DFT (r2SCAN) predicts that Cu2Si (space group Immm, no. 71) has an average volume per atom of 11.9 Å³/atom.
r²SCAN+rVV10 predicts that CaH2At2 (space group C2/m, no. 12) has a shortest H–H bond length of 0.74 angstrom and a first-neighbor distance r(Ca–At) of 3.23 angstrom.
r²SCAN+U gives Ra4GdMn3O12 (space group R-3m, no. 166) a DOS(E_F) (with SOC) of 0.47 per eV per atom.
DFT (r2SCAN) predicts that LaNi2Zn10 (space group Fmmm, no. 69) has a ΔH_f of -0.24 eV atom⁻¹.
r²SCAN+rVV10 predicts that TiVSe2I2 (space group Imm2, no. 44) has a m_e* along a of 3.5 m0, a m_e* along b of 17 m0 and an effective electron mass in the c direction of 46 m0.
r²SCAN+rVV10 predicts that the 237Np Mössbauer spectrum of Tl4Y3NpSe8 (space group R-3m, no. 166) has a Np isomer shift relative to NpAl2 of 21 mm/s.
r²SCAN+rVV10 predicts that La3NBr6 (space group Pbca) has a first-neighbor distance r(La–N) of 2.29 angstrom and a first-neighbor distance r(La–Br) of 2.98 angstrom.
DFT (r2SCAN) predicts that Y2W2C3 (space group C2/m, no. 12) has an average volume per atom of 14.8 Å³/atom.
DFT (r2SCAN) predicts that CrRe2Se4 (space group P1) has an average volume per atom of 20.8 Å³/atom.
DFT (r2SCAN) gives ScZr2Fe3 (space group P4/mmm, no. 123) a g(E_F) of 1.04 per eV per atom.
DFT (r2SCAN) predicts that Mg14ZrSn (space group Amm2, no. 38) has a DOS(E_F) (with SOC) of 0.44 per eV per atom.
r²SCAN+rVV10 predicts that RbAlS3 (space group Cc, no. 9) has an elastic constant C46 of -5.5 GPa.